{"compound": "Ru(0001) (clean)", "system": "band of the Ti-Cl stretch of Cl bonded to Ti (one mode per cell) at the reacting site before the step TiCl3* → TiCl2* + Cl* (earlier: TiCl4 dissociates at its bond to Cl), A_cell = 1.0 nm²", "method": "r2SCAN+rVV10", "remark": "not checked against measurements", "infrared intensity (per cell, field normal to the surface) [km/mol]": 31}